Simulation summary

yttrium lutetium niobium oxide (YLuNb2O8) [C2] | SCAN+rVV10 | energy relative to the composition-weighted average of YNbO4 and LuNbO4 in their C2/c forms: 1.380 meV per atom